Calculated properties

According to PBEsol, rhombohedral BiBa2SbO6 (remark: doubtful: the cell and its end members may not have kept one structure) has an energy of mixing from BaBiO3 and BaSbO3 in the R-3 structure of -116.3 meV/atom.